a vacuum-separated ZrO$_{2}$ (101) slab containing 6 cation planes and constructed from the non-centrosymmetric orthorhombic structure (space group Pca2_1) ([001] polar axis, 1×2 in-plane supercell, 1 extra O²⁻ on the positive surface and 1 missing from the negative surface per 74 Å²) was studied in r2SCAN on r2SCAN+rVV10 geometries (remark: not checked against measurements; the bare film is only metastable), where its per-pair energy of adding charges to the surfaces of the bare film (negative means energetically favourable) equals -1.054 eV.

Within HSE06 on r2SCAN+rVV10 geometries, a vacuum-separated Hf$_{0.5}$Zr$_{0.5}$O$_{2}$ (011) slab containing 8 cation planes and constructed from the non-centrosymmetric orthorhombic structure (space group Pca2_1) (polar axis c, Hf and Zr in alternate planes, 1 × (3 O replaced by 2 N) on each face per 37 Å² cell) (remark: not checked against measurements; includes the effect of the field from its faces' net charge; the bare film is only metastable) is found to have a ΔE per 3 O → 2 N substitution (vs. bare film, NH$_{3}$ in, H$_{2}$O out, negative if favorable) of 3.653 eV.